| formula | case | method | remark | result |
|---|---|---|---|---|
| amorphous InGaZnO4 (cooled at 270 K/ps) | O atom (bonded to 2 In and 2 Ga; 2.66 Å from the defect) at an O vacancy holding one H (charge +1; as H on metal; the missing O was bonded to 1 In and 3 Zn; nearest metals Zn at 1.9 Å, Zn at 2.3 Å, In at 2.6 Å, Zn at 2.9 Å and Ga at 3.2 Å) | LAK on r2SCAN geometries | such values missed their lab check; a learned potential made the glass; includes a lasting rearrangement of the glass | quadrupole coupling C_Q of ¹⁷O 3.58 MHz |
| amorphous In-Ga-Zn oxide (In:Ga:Zn = 1:1:2) | O atom (bonded to 2 In and 2 Zn; 3.85 Å from the defect) at interstitial H (charge -1; as a hydroxyl; nearest metals Ga at 2.3 Å, Zn at 2.4 Å, Zn at 2.5 Å, Ga at 2.6 Å and In at 2.8 Å) | r²SCAN | such values missed their lab check; a learned potential made the glass; metals trap two of the electrons, and in HSE06 such forms are almost never as stable as charge +1; includes a lasting rearrangement of the glass | quadrupole coupling C_Q of ¹⁷O -2.17 MHz; field-gradient asymmetry η 0.34 |
| amorphous phase of In-Ga-Zn-O with 2:1:1 cation stoichiometry | O atom (neighbours Ga at 1.98 Å (which has 5 O), Ga at 2.04 Å (5 O), Zn at 2.11 Å (4 O), In at 2.15 Å (5 O); 2.53 Å from the defect) at an O vacancy holding one H (charge +1; as H on metal; the missing O was bonded to 1 In, 1 Ga and 1 Zn; nearest metals Zn at 1.7 Å, In at 2.1 Å, Ga at 2.5 Å, Ga at 3.0 Å and Zn at 3.6 Å) | LAK on r2SCAN geometries | such values missed their lab check; a learned potential made the glass; includes a lasting rearrangement of the glass | quadrupole coupling C_Q of ¹⁷O 3.34 MHz; field-gradient asymmetry η 0.54 |
| amorphous phase of In-Ga-Zn-O with 1:2:1 cation stoichiometry | O atom (bonded to 1 In, 1 Ga and 2 Zn at 1.90 to 2.19 Å), defect-free quenched configuration #3 | r2SCAN with semicore states | such values missed their lab check; a learned potential made the glass | quadrupole coupling C_Q of ¹⁷O -2.24 MHz |
| amorphous In-Zn-O with In:Zn = 5:1 | O atom (bonded to 3 In and 1 Zn; 3.60 Å from the defect) at interstitial H (charge +1; as a hydroxyl; nearest metals Zn at 2.6 Å, In at 2.7 Å, Zn at 2.8 Å, In at 2.9 Å and In at 3.2 Å) | LAK on r2SCAN geometries | such values missed their lab check; a learned potential made the glass | quadrupole coupling C_Q of ¹⁷O 3.19 MHz |
| amorphous In-Ga-O with In:Ga = 1:1 | O atom (bonded to 2 In and 1 Ga at 1.86 to 2.18 Å), defect-free quenched configuration #3 | r2SCAN with semicore states | such values missed their lab check; a learned potential made the glass | quadrupole coupling C_Q of ¹⁷O 6.01 MHz |
| amorphous phase of In-Ga-Zn-O with 5:1:6 cation stoichiometry | O atom (bonded to 1 In and 3 Zn at 1.95 to 2.20 Å), defect-free quenched configuration #4 | HSE06 on r2SCAN geometries | such values missed their lab check; a learned potential made the glass | quadrupole coupling C_Q of ¹⁷O 4.10 MHz |
| amorphous In-Ga-Zn oxide (In:Ga:Zn = 2:2:1) | O atom (bonded to 1 In, 1 Ga and 1 Zn at 1.84 to 2.17 Å), defect-free, quenched sample 3 | r2SCAN with semicore states | such values missed their lab check; a learned potential made the glass; the sign means little, as η is near 1 | quadrupole coupling C_Q of ¹⁷O 3.64 MHz |
| amorphous In-Zn-O with In:Zn = 1:3 | O atom (bonded to 1 In and 3 Zn; 3.40 Å from the defect) at an O vacancy holding one H (charge +1; as H on metal; the missing O was bonded to 3 In and 1 Zn; nearest metals Zn at 2.0 Å, In at 2.1 Å, In at 2.2 Å, In at 2.7 Å and Zn at 2.8 Å) | r²SCAN | such values missed their lab check; a learned potential made the glass; the sign means little, as η is near 1 | quadrupole coupling C_Q of ¹⁷O 2.10 MHz; field-gradient asymmetry η 0.93 |
| amorphous phase of In-Ga-Zn-O with 2:1:2 cation stoichiometry | O atom (bonded to 2 Ga and 1 Zn at 1.85 to 1.99 Å), defect-free quenched configuration #3 | LAK on r2SCAN geometries | such values missed their lab check; a learned potential made the glass | quadrupole coupling C_Q of ¹⁷O 3.58 MHz |
| amorphous phase of In-Ga-Zn-O with 3:1:2 cation stoichiometry | O atom (bonded to 2 Ga and 2 Zn at 1.89 to 2.01 Å), defect-free quenched configuration #1 | r²SCAN | such values missed their lab check; a learned potential made the glass | quadrupole coupling C_Q of ¹⁷O 2.31 MHz; field-gradient asymmetry η 0.61 |
| amorphous phase of In-Ga-Zn-O with 1:3:6 cation stoichiometry | O atom (bonded to 1 In, 1 Ga and 2 Zn at 1.92 to 2.22 Å), defect-free quenched configuration #4 | LAK on r2SCAN geometries | such values missed their lab check; a learned potential made the glass | quadrupole coupling C_Q of ¹⁷O -2.29 MHz |
| amorphous phase of In-Ga-Zn-O with 10:1:1 cation stoichiometry | O atom (bonded to 3 In and 1 Zn at 2.11 to 2.16 Å), defect-free quenched configuration #1 | r²SCAN | such values missed their lab check; a learned potential made the glass | quadrupole coupling C_Q of ¹⁷O 1.76 MHz; field-gradient asymmetry η 0.04 |
| amorphous phase of In-Ga-Zn-O with 4:2:3 cation stoichiometry | O atom (bonded to 2 In, 1 Ga and 1 Zn; 3.98 Å from the defect) at an O vacancy holding one H (charge +1; as H on metal; the missing O was bonded to 2 In and 1 Ga; nearest metals Ga at 1.6 Å, In at 2.1 Å, In at 2.9 Å, In at 3.1 Å and Ga at 3.2 Å) | LAK on r2SCAN geometries | such values missed their lab check; a learned potential made the glass | quadrupole coupling C_Q of ¹⁷O 1.82 MHz |
| amorphous In-Ga-O with In:Ga = 1:5 | O atom (bonded to 2 In and 2 Ga at 1.89 to 2.26 Å), defect-free quenched configuration #2 | LAK on r2SCAN geometries | such values missed their lab check; a learned potential made the glass | quadrupole coupling C_Q of ¹⁷O -2.10 MHz |
| amorphous phase of In-Ga-Zn-O with 4:1:1 cation stoichiometry | O atom (bonded to 1 Ga and 3 Zn; 2.95 Å from the defect) at an O vacancy (charge 0; the missing O was bonded to 1 In, 1 Ga and 2 Zn; nearest metals Ga at 1.6 Å, In at 1.7 Å, Zn at 2.4 Å, Zn at 2.5 Å and Zn at 3.5 Å) | HSE06 on r2SCAN geometries | such values missed their lab check; a learned potential made the glass; the sign means little, as η is near 1 | quadrupole coupling C_Q of ¹⁷O 1.83 MHz |
| amorphous In-Ga oxide (In:Ga = 3:1) | O atom (bonded to 3 In and 1 Ga at 1.98 to 2.25 Å), defect-free, quenched sample 3 | r²SCAN | such values missed their lab check; a learned potential made the glass | quadrupole coupling C_Q of ¹⁷O -2.49 MHz; field-gradient asymmetry η 0.86 |
| amorphous Ga-Zn-O with Ga:Zn = 1:5 | O atom (bonded to 4 Zn; 3.81 Å from the defect) at an O vacancy (charge 0; the missing O was bonded to 4 Zn; nearest metals Zn at 1.5 Å, Zn at 1.6 Å, Zn at 2.3 Å, Zn at 2.4 Å and Zn at 3.6 Å) | LAK on r2SCAN geometries | such values missed their lab check; a learned potential made the glass | quadrupole coupling C_Q of ¹⁷O -3.54 MHz |
| amorphous phase of In-Ga-Zn-O with 3:2:1 cation stoichiometry | O atom (bonded to 2 In, 1 Ga and 1 Zn; to 1 In, 1 Ga and 1 Zn without the defect; 3.49 Å from the defect) at interstitial H (charge +1; as a hydroxyl; nearest metals Ga at 2.4 Å, Ga at 2.7 Å, In at 2.8 Å, Ga at 3.1 Å and Ga at 3.4 Å) | r²SCAN | such values missed their lab check; a learned potential made the glass | quadrupole coupling C_Q of ¹⁷O -3.18 MHz; field-gradient asymmetry η 0.87 |
| amorphous In-Zn-O with In:Zn = 1:2 | O atom (bonded to 2 In and 2 Zn; 2.77 Å from the defect) at interstitial H (charge -1; as H on metal; nearest metals In at 1.9 Å, In at 1.9 Å, In at 3.1 Å, Zn at 3.1 Å and Zn at 3.2 Å) | r²SCAN | such values missed their lab check; a learned potential made the glass; usually not the lowest form at this charge | quadrupole coupling C_Q of ¹⁷O 2.73 MHz; field-gradient asymmetry η 0.27 |
| amorphous In2O3 (a-In2O3) | O atom (bonded to 5 In; to 4 In without the defect; 2.83 Å from the defect) at an O vacancy (charge +2; the missing O was bonded to 4 In; nearest metals In at 2.1 Å, In at 2.2 Å, In at 2.3 Å, In at 2.7 Å and In at 3.5 Å) | r²SCAN | such values missed their lab check; a learned potential made the glass; the structure isn't a minimum in HSE06; includes a lasting rearrangement of the glass | quadrupole coupling C_Q of ¹⁷O -1.52 MHz; field-gradient asymmetry η 0.89 |